We ran ωB97M-V//r2SCAN+rVV10 on the reaction Mo(CO)6 → Mo(CO)5* + CO at a full inhibitor layer of octylphosphonic acid (bound by OctPO3H2 + NH2* → PC8H18O3* + NH3; 4.3 per nm²), less one molecule per cell, on amorphous Si₃N₄ with 4.3 NH₂ and 4.3 NH per 100 Å² of surface (1.16 nm² cell) (remark: not checked against measurements; a structure isn't fully relaxed; from a constrained structure, not a true saddle; its edge-sharing tetrahedra may be unusually reactive; one patch of a glass that a learned potential made; the reference layer relaxed to a lower form; the slab has a lower form) and found that its TS energy relative to separated reactants is 5.46 eV, its reaction barrier from the adsorbed state is 6.00 eV and its ΔETS = ETS(with inhibitor) − ETS(without inhibitor), best site on each surface is 4.89 eV.

We ran rev-vdW-DF2//r2SCAN+rVV10 on the reaction O-[C6H11]* + MoO2Cl2 → O-MoOCl2(O[C6H11])* at a full inhibitor layer of 3-hexyne (bound by hexyne + H* → C6H11*; 2.8 per nm²), less one molecule per cell, on wz-CoO(0001) with 5.7 bridging OH nm⁻², as a model of the native oxide on cobalt (1.40 nm² cell) (remark: not checked against measurements; an unconfirmed saddle; its electronic state is in doubt; this method nearly closes the oxide's gap) and found that its TS energy relative to separated reactants is -0.10 eV and its reaction barrier from the adsorbed state is 1.88 eV.

When the reaction O-H* + Hf(MeCp)2Me(OMe) → O-Hf(MeCp)2Me* + MeOH (Hf(MeCp)2Me(OMe) = methoxo(methyl)bis(methylcyclopentadienyl)hafnium) at a full inhibitor layer of ethanol (bound by EtOH + OH* → C2H5O* + H2O; 5.9 per nm²) on a-HfO₂ with an OH site density of 6.7 sites/nm² (1.19 nm² cell) is calculated with r2SCAN+rVV10 (remark: not checked against measurements; a surface atom is drawn up, over an unknown barrier; one patch of a glass that a learned potential made), the energy of the adsorbed products relative to the separated reactants is 1.42 eV.

When the reaction MoCl5 → MoCl4* + Cl* at a full inhibitor layer of (3-aminopropyl)triethoxysilane (bound by APTES → SiC7H18NO2* + C2H5O*; 1.3 per nm²) on clean W(110) (1.48 nm² cell, gas at 10 Pa) is calculated with transition-state theory on rev-vdW-DF2//r2SCAN+rVV10 (remark: not checked against measurements; from a constrained structure, not a true saddle; other bonds change too; the adsorbed precursor is ionized, so this holds only at about one per cell; the reference layer relaxed to a lower form; with estimated vibrations), the log10(net TOF / s⁻¹) at 250 °C, without competing reactions is 4.1, the log10(net TOF / s⁻¹) at 400 °C, without competing reactions is 4.1 and the log10(net TOF / s⁻¹) at 550 °C, without competing reactions is 4.0.